First-principles data

With HSE06 hybrid DFT, we obtain for Co2Ag2Cu3 (space group I4mm) (remark: doubtful: it includes the strain energy of another functional's geometry) a formation energy of 0.13 eV per atom.